Simulation summary

formula	case	method	remark	E_vac − E_VBM [eV]
SnSe2	sheet, on the lattice of SnS2	GGA-PBE	-	5.57
ordered GaSe₀.₅S₀.₅	2D sheet, under an in-plane biaxial strain of +4%	r2SCAN meta-GGA	doubtful	6.03
SnSSe	sheet, -1.2% biaxial strain in its plane	GGA-PBEsol	doubtful	5.85
MnTiCl6	sheet, -1.2% biaxial strain in its plane	PBE+D2	-	6.19
InSbSeTe₂	2D sheet	GGA-PBE	-	5.03
ordered W₀.₅Mo₀.₅S₂	2D sheet	GGA-PBEsol	-	5.83
As₂Te₃ (diarsenic tritelluride)	2D sheet, under an in-plane biaxial strain of +0.8%	PBE0@PBE	-	5.30
BrCuTe₂	2D sheet, in the CuTe₂Cl lattice	LAK	-	5.08
Al₄Cl₃N₃	2D sheet, in the Ga₄N₃Cl₃ lattice	DFT-LDA	doubtful	6.68
Mo₂S₆W	2D sheet, under an in-plane biaxial strain of +1.6%	rev-vdW-DF2	-	5.77
AlCl₃ (aluminium trichloride)	2D sheet, under an in-plane biaxial strain of +3%	GGA-PBEsol	-	7.92
MoS2	sheet, -0.5% uniaxial strain along a shortest lattice vector	PBE0@PBE	-	6.45
PbSnO2	sheet, +1% uniaxial strain in its plane, at right angles to a shortest lattice vector	HSE06 hybrid DFT	-	5.17
ordered InSe₀.₅S₀.₅	2D sheet	revTPSS	doubtful	6.39
BiSbTe₃	2D sheet, under an in-plane biaxial strain of -0.5%	GGA-PBE	-	5.10
ordered WTe₁.₅S₀.₅	2D sheet, under an in-plane biaxial strain of +3%	rVV10	doubtful	5.24
InSbSe₂Te	2D sheet	WC	doubtful	5.75
GeSb2Te4	sheet	rSCAN	doubtful	4.73
CdF₂ (cadmium difluoride)	2D sheet, uniaxial strain ε_xx = +0.8%, x ∥ shortest lattice vector	GGA-PBE	-	8.75
Pt₃SSe₄Te	2D sheet, uniaxial strain ε_xx = -0.8%, x ∥ shortest lattice vector	GGA-PBE	doubtful	5.62
BiS₃Sb	2D sheet, under an in-plane biaxial strain of +0.8%	GGA-PBEsol	-	6.28
GaS (gallium monosulfide)	2D sheet	rev-vdW-DF2	doubtful: the cell isn't fully relaxed	6.23
Bi₂OSe₂	2D sheet	HSE06 hybrid DFT	-	5.78
GeS2	sheet, +3% uniaxial strain in its plane, at right angles to a shortest lattice vector	HSE06@PBE	-	6.34
GeSb2Se2Te2	sheet, +1.2% biaxial strain in its plane	r2SCAN meta-GGA	doubtful	4.50
AlI₃ (aluminium triiodide)	2D sheet, under an in-plane biaxial strain of +2%	r2SCAN meta-GGA	-	6.63
SnPtSe4	sheet, +0.5% biaxial strain in its plane	r2SCAN meta-GGA	-	5.82
HfPtS₂Se₂	2D sheet, under an in-plane biaxial strain of +3.2%	PBE0@PBE	doubtful	6.85
SbScSeTe₂	2D sheet, under an in-plane biaxial strain of +2.4%	revTPSS	doubtful	5.90
HgZnCl4	sheet, +3% uniaxial strain in its plane, at right angles to a shortest lattice vector	HSE06@PBE	-	8.56
BiGeSbTe₄	2D sheet, uniaxial strain ε_xx = -1.5%, x ∥ shortest lattice vector	HSE06@PBE	doubtful	4.60
Sb₂SeTe₂	2D sheet, under an in-plane biaxial strain of +4%	r²SCAN+D4	-	5.21